DFT results

1. Mo-site Re in free-standing MoSi<sub>2</sub>N<sub>4</sub> single layer: r²SCAN+rVV10 with spin–orbit coupling (remark: a shallow level, mostly set by the cell's size; depends on the cell's size; such values missed their lab check) transition level above valence band (+1/0) 1.43 eV, transition level below conduction band (+1/0) 0.48 eV, transition level relative to the vacuum level (+1/0) -4.05 eV
2. Sr-site co-substituted SrTiO<sub>3</sub> perovskite (1 La + 1 Na, 4-f.u. cell), lowest-energy config. found, stress = 0, SG P1, pseudocubic a ≤ b ≤ c: PBEsol on r²SCAN+rVV10 geometries (remark: this method missed its lab check; its symmetry isn't settled) optical permittivity along a 6.36, optical permittivity along b 6.33, optical permittivity along c 6.29
3. interstitial H in amorphous In-Ga-Zn oxide (In:Ga:Zn = 1:3:2), 168-atom sample no. 2: r²SCAN + transition-state theory (remark: a learned potential made the glass; the activation energy is too high, to judge by measurements) activation energy of the defect's diffusivity (charge +1, 100 to 400 °C) 1.31 eV, log10 of the diffusivity's Arrhenius prefactor in cm²/s (charge +1, 100 to 400 °C) -0.9
4. ring-C6 adsorbed on Si-terminated tetragonal MoSi2(112), ring-C6: a ring of bare carbon atoms: rev-vdW-DF2 (remark: a pose that displaces a surface atom is lower) net Bader charge on the adsorbate -3.37 e, work function change on adsorption (one adsorbate per 1.24 nm²) 0.22 eV, highest harmonic wavenumber of the adsorbate 1308 cm-1
5. a shorted capacitor of tetragonal (P4mm) PbTiO3 (001) between SrO-ended SrRuO3(001) electrodes, 13 cation planes thick, ending in TiO2, cubic perovskite SrRuO3 strained to fit the film, abrupt single-domain model, polarity named as it started, at the interface that the polarization points away from: r²SCAN+rVV10 (remark: not checked against measurements; the film lost most of its polarization as it relaxed) distance from the film's outermost cations to the electrode's first plane 1.96 Å, buckling of the electrode's first plane 0.07 Å, Bader charge of the nearer half of the electrode 1.52 e/nm², mean Bader charge of the film's outermost O -1.29 e, greatest height of the film's O beyond its outermost cations 0.08 Å
6. [Ni(CH<sub>4</sub>N<sub>2</sub>S)(H<sub>2</sub>O)<sub>5</sub>]²⁺(aq), octahedral, triplet, ligand bound by 1 S; ligand, in any protonation state: thiourea: B3LYP-D4/C-PCM with 12 explicit outer waters mean bond length from Ni to the ligand's S 2.468 Å, mean bond length from Ni to water 2.104 Å, number of hydrogen bonds donated to the outer waters 9, number of hydrogen bonds accepted from the outer waters 3
7. otherwise H-covered Si(001)-2×1, reaction SiHCl* → Si* + HCl(g) (elimination from an adsorbed fragment; the group's Cl leaves with one of its own H atoms) bridging neighbouring atoms of two dimers in one row (Si and Si), 2.36 nm² cell: transition-state theory on RPBE//r²SCAN+rVV10 (remark: not checked against measurements; the reference surface relaxed to a lower form) log10 of the rate constant of crossing the barrier in s⁻¹ (400 °C) -2.7, log10 of the rate constant of crossing the barrier in s⁻¹ (600 °C) 1.1, log10 of the rate constant of crossing the barrier in s⁻¹ (800 °C) 3.5, log10 of the rate constant of crossing the barrier in s⁻¹ (1000 °C) 5.1
8. fluorinated wurtzite ZnO (10-10) surface with an F coverage of 11.9 nm⁻², reaction Zn* + 2 F* + H2(g) → Zn vacancy + ZnHF(g) + HF(g) at a top Zn atom (originally bonded to 4 F and 1 O), surface area of 1.34 nm² per cell: RPBE//r²SCAN+rVV10 (remark: r2SCAN+rVV10 missed its lab check on which materials etch; the surface is metastable, as it has a lower form) overall reaction energy per atom removed 1.58 eV
9. the aqueous cleavage of the Si-N bond of Si(NH2)2(OH)-NHSiH3 (a cluster model of silicon nitride) by water (helped by F⁻), 3 further explicit waters, etchant at 1 mol/L, associative path: r²SCAN-D4/SMD//B3LYP-D4 (remark: this method missed its lab check; ωB97M-V's Si-N barriers are far below those from measured etch rates) Gibbs energy barrier at 25 °C (largest rise from the reactants or any minimum reached first) 66.4 kJ/mol, log10 of the Eyring rate per bond in s⁻¹ (25 °C, 1 mol/L of etchant) 1.2
10. β-Ga<sub>2</sub>O<sub>3</sub>, Y at the Ga position (YGa), charge 0, on the Ga site with 6 O at 1.94 to 2.07 Å, atom: O with 3 Ga at 1.86 to 1.98 Å, 3.1 Å from the defect: r²SCAN ΔSCF (remark: such values missed their lab check) core-level O 1s binding-energy shift (relative to the same site in the perfect crystal) 0.21 eV, core-level O 1s binding-energy shift (relative to the mean over O's sites in the perfect crystal) 0.34 eV, initial-state part of the O 1s shift (relative to the same site in the perfect crystal) 0.32 eV, final-state (screening) part of the O 1s shift (relative to the same site in the perfect crystal) -0.11 eV
11. amorphous oxide of Ga and Zn in the atomic ratio 1:5, Zn atom (bonded to 4 O; 2.68 Å from the defect) at interstitial H (charge +1; as a hydroxyl; nearest metals Zn at 2.3 Å, Zn at 2.4 Å, Zn at 2.5 Å, Zn at 2.7 Å and Zn at 2.7 Å): DFT-r2SCAN (remark: not checked against measurements; a learned potential made the glass; includes a lasting rearrangement of the glass; without the cell's charged background, about 0.2 eV higher per unit of positive charge; with the core hole its sign may differ) initial-state Zn 1s binding-energy shift (relative to its element's mean in the defect-free film) 0.24 eV, initial-state Zn 1s binding-energy shift (relative to the same atom without the defect) 0.07 eV
12. methylated a-SiO<sub>2</sub> slab modeling SiOCH, bearing 2.8 Si-CH<sub>3</sub> groups and 1.4 OH groups per nm², reaction O-H* + Ru(tmm)(CO)3 → O-Ru(CO)3(tmm·H)* (Ru(tmm)(CO)3 = tricarbonyl(trimethylenemethane)ruthenium) at a full inhibitor layer of HCOOH (bound by HCOOH + OH* → CHO2* + H2O; 1.4 per nm²), less one molecule per cell,, surface cell area 1.45 nm², p = 10 Pa: transition-state theory on rev-vdW-DF2//r²SCAN+rVV10 (remark: not checked against measurements; one patch of a glass that a learned potential made; the product can fall back, so it assumes a further step that takes 1 s; the slab may have a lower form; with estimated vibrations) log10 of the net rate per site in s⁻¹, ignoring competing reactions (150 °C) -29.0, log10 of the net rate per site in s⁻¹, ignoring competing reactions (250 °C) -26.1, log10 of the net rate per site in s⁻¹, ignoring competing reactions (350 °C) -24.1
13. beta-Si<sub>3</sub>N<sub>4</sub> (#176), O–C defect pair (O<sub>i</sub>–C<sub>Si</sub>), charge -1, spin 1/2, about C1 symmetry, nucleus: N with 3 Si at 1.73 to 1.75 Å, 2.75 Å from the atom with the most spin: r²SCAN on HSE06 geometries (remark: this charge is never the stable one) quadrupole coupling eQVzz/h of ¹⁴N -2.23 MHz, net spin on the atom (in its Voronoi cell) 0.029 electrons
14. SrHfO<sub>3</sub> perovskite, epitaxial (001) film, in-plane biaxial strain of +3%, orthorhombic Pnma: DFT (LDA) (remark: not checked against measurements) calculated band gap 3.9 eV
15. Σ59 (553)[1-10] symmetric tilt grain boundary in CsCl-type IrAl: LAK + Landauer transport (remark: the same calculation in r2SCAN missed its lab check on pure metals' clean boundaries; may not be converged) specific resistance 11.3 fΩ m², mean electron reflection probability 76.1 %, Landauer conductance per area 0.06728 ×10¹⁵ S/m²
16. amorphous oxide of In and Zn in the atomic ratio 1:2, Zn atom (bonded to 5 O; 3.65 Å from the defect) at an O vacancy holding one H (charge +1; as H on metal; the missing O was bonded to 2 In and 2 Zn; nearest metals Zn at 1.9 Å, In at 2.1 Å, In at 2.3 Å, Zn at 2.9 Å and Zn at 3.5 Å): LAK on r²SCAN geometries (remark: such values missed their lab check; a learned potential made the glass) quadrupole coupling C_Q of ⁶⁷Zn -17.0 MHz
17. free-standing (100)-cut slab of Pbca TiO<sub>2</sub> (brookite) containing 3 layers of metal atoms, 9.2 x 5.4 x 5.1 Å reference cell for hkl, uncovered surfaces: HSE06 on r²SCAN+rVV10 geometries (remark: not checked against measurements) surface energy (mean of both faces) 1.0 J/m², magnitude of the difference between its faces' vacuum levels 0.18 eV
18. Rh adatom on freestanding h-BN monolayer with a B vacancy, biaxially stretched by 4%, at its adsorption site: r²SCAN+rVV10 (remark: this method missed its lab check) distance from the sheet's mid-plane 0.91 Å
19. F-43m 3C-SiC with Sb impurities filling 6.25% of the C sites (N_Sb = 3.0×10²¹ cm⁻³), non-SOC calculation, ordered array of neutral impurities, host at its undoped r2SCAN lattice constants: LAK on r²SCAN geometries (remark: not checked against measurements) shift on doping of the lowest level into which the valence band edge splits -0.763 eV, spectral weight of the lowest level into which the valence band edge splits 41 %, shift on doping of the second-lowest level into which the valence band edge splits 0.672 eV, spectral weight of the second-lowest level into which the valence band edge splits 54 %
20. surface dissociation step Ti(NH<sub>2</sub>)Cl<sub>2</sub>* + * → Ti(NH)Cl<sub>2</sub>* + H* on N/Ti-terminated TiN(100): r²SCAN+rVV10//rev-vdW-DF2 (remark: the same calculation in rev-vdW-DF2 missed its lab check) activation barrier from the adsorbed reactant 0.97 eV
21. nonpolar orthorhombic Pbcn polymorph of HfO<sub>2</sub> at an Y cation fraction of 6.25% and a compensating O-vacancy site fraction of 1.56%, no applied stress, one SQS realization with cell contents Hf<sub>30</sub>Y<sub>2</sub>O<sub>63</sub>: DFT-r2SCAN shortest edge of the pseudocubic cell 4.942 Å, middle edge of the pseudocubic cell 5.234 Å, longest edge of the pseudocubic cell 5.716 Å
22. zinc-blende GaP (#216), P-site vacancy (VP), charge 0, spin 1/2, about Cs symmetry, nucleus: P with 4 Ga at 2.35 to 2.37 Å, 2.35 Å from the atom with the most spin, mean of 2 alike: PBEsol on HSE06 geometries (remark: this charge is never the stable one; the isotropic part lacks core polarization; in a test radical the isotropic part was over 25% off the all-electron value) isotropic ³¹P hyperfine coupling a 74.7 MHz, axial ³¹P hyperfine coupling b (A∥ = a + 2b) 11.2 MHz
23. short-circuited CoAl(001)/Al<sub>0.67</sub>Sc<sub>0.33</sub>N(0001)/CoAl(001) capacitor with a wurtzite film and Al-terminated electrodes, abrupt-interface single-domain slab with 8 cation planes, minority cations forming ordered zigzag chains, film lattice imposed in plane on CsCl-type CoAl: spin-polarized r²SCAN+rVV10 on geometries relaxed without spin (remark: the same calculation in r2SCAN+rVV10 missed its lab check; sensitive to spin; includes any change in the interface's bonding) change in the electron barrier on polarization switching (pointing away from the electrode minus toward it) -0.66 eV
24. reaction CrO(OH)(g) + e⁻ → Cr(OH)(g) + O⁻(g): B2GP-PLYP-D3(BJ)//ωB97X-D3(BJ) (remark: not checked against measurements) thermochemical threshold energy at 0 K 4.04 eV